{"formula": "coherent interface of Al(111) with Ti-terminated TiN(111)", "case": "1:1 heterointerface supercell, azimuthal angle 0°, misfit strain of -5.6% and -5.6% accommodated in TiN", "xc": "PBEsol", "remark": "not checked against measurements; an idealized interface; the partner is strained, as a thick film wouldn't be", "work of cleaving inside the Al, leaving its interfacial layer attached [J/m²]": 2.06}